Simulation summary

[HSE06] Al₃YN₄ in Cm, monoclinic, point defect As_N, an ordered alloy, on the 2a site with 4 Al neighbours at a mean 2.02 Å: nearest-neighbor As-Al distance (charge state 0) = 2.42 angstrom, off-center distance of the As dopant, charge state 0 = 0.18 angstrom